First-principles data

When RhInSb (rhodium indium antimonide) (space group No. 216) is calculated with r2SCAN+rVV10, the magnetic moment is 0.00 μ_B/atom. When Ga$_4$V$_2$O$_9$ (gallium vanadium oxide) (space group No. 165) is calculated with r2SCAN+U, the magnetic moment is 0.00 μ_B/atom.